Computed values

Compound; Space group; Case; Functional; Result
RhPd3; Pmmm; -; PBEsol+SOC; "maximum absolute local orbital moment 0.028 μB; ΔE relative to Pmmn -55.01 meV/atom"
PtMn; P4/mmm; -; PBEsol+SOC; maximum absolute local orbital moment 0.040 μB
Sr2Cr2O5; Pmmm; spins alternating (001) planes; PBEsol+U+SOC; maximum absolute local orbital moment 0.068 μB
PuNi5; P6/mmm; -; r2SCAN+SOC; maximum absolute local orbital moment 1.766 μB